Simulation summary

r²SCAN+rVV10//rev-vdW-DF2 run on reaction MoCpN(CO)* → MoCpN* + CO* on Mo(110) (remark: the same calculation in rev-vdW-DF2 missed its lab check) finished: energy barrier for the surface reaction from the adsorbed initial state = 0.92 eV
rev-vdW-DF2 run on the reaction Ta(cyclo[CCHCHCHCH])(CO)4* → Ta(CO)4* + cyclo[CCHCHCHCH]* on Si-terminated TaSi2(10-12) (remark: this method missed its lab check; the surface itself rearranges; the barrier may be far too high, as the path may not begin at the reactant's lowest pose) finished: energy barrier for the surface reaction from the adsorbed initial state = 0.98 eV